[DFT-PBEsol] ScCo (space group Pm-3m), (110) surface, 8.7 Å film (remark: doubtful): surface energy = 2.0 J/m2
[DFT-HSE06] orthorhombic Ca-Zn compound Ca2Zn3 (100) (space group Immm, #71), 4.4 Å thin film (remark: doubtful: it includes the strain energy of another functional's geometry): surface energy = 0.8 J/m2
[DFT-PBEsol] tetragonal Y-Sc-Al compound YSc2Al (110) (space group P4mm, #99), 9.4 Å thin film: surface energy = 1.2 J/m2
[DFT-PBEsol] monoclinic IrN2 (iridium dinitride) (space group P21/c, #14), (010) facet, 7.3 Å thin film: surface energy = 2.6 J/m2
[DFT-PBEsol] tetragonal Ti-Ni-Zn compound TiNi3Zn2 (110) (space group P4/mmm, #123), 3.8 Å thin film: surface energy = 1.8 J/m2
[DFT-PBEsol] CaHf4Zn5 (space group P4/mmm), (110) surface, 7.0 Å film: surface energy = 1.6 J/m2
[HISS] tetragonal Ta5Sb4 (tantalum antimonide) (space group I4/m, #87), (001) facet, 5.3 Å thin film (remark: doubtful: it includes the strain energy of another functional's geometry): surface energy = 1.7 J/m2
[DFT-r2SCAN] monoclinic In3Se4 (indium selenide) (space group C2/m, #12), (010) facet, 9.9 Å thin film: surface energy = 0.3 J/m2